DFT results

BEEF-vdW on rev-vdW-DF2 geometries gives an ordered monolayer of the amine C12H27N (R-NH2 → RNH2*, R = dodecyl) on bare Ir(111) substrate (coverage 3.93 molecules nm⁻², 1 per surface cell) (remark: this kind of calculation missed its lab check; such changes were mostly too negative) a work-function modification Δϕ due to the coating of -3.06 eV.